First-principles data

Formula & Symmetry & Functional & Bulk modulus [GPa] \\
\hline
rhombohedral As1 Bi1 La2 & R$\bar{3}$m & PET-OMat-S (machine-learned potential) & 53 \\